First-principles data

At the HSE06 level, CaLa2Ag2Al7 in R3m (remark: doubtful: it includes the strain energy of another functional's geometry) shows a ΔH$_{mix}$ relative to Ca$_3$Ag$_2$Al$_7$ (R$\bar{3}$m) and La$_3$Ag$_2$Al$_7$ (R$\bar{3}$m) of 3.618 meV/atom.